Calculated properties

Q: What does r2SCAN with HSE06 band edges give for the Ir_Ta defect in anosovite-type tritantalum pentanitride (occupying 8f with 6 N neighbours averaging 2.09 Å, Ir at -0.44 eV and Ta at -1.68 eV relative to the elemental phases) (remark: an unsure finite-size correction; not checked against measurements)?
A: The formation energy with Fermi level at valence band top (charge +6) is 2.02 eV.

Q: What does HSE give for As on O's site in bixbyite In2O3 (space group Ia-3) (with the pure elements as reservoirs) (remark: an unsure finite-size correction; not checked against measurements)?
A: The formation energy with Fermi level at valence band top (charge +7) is -4.86 eV.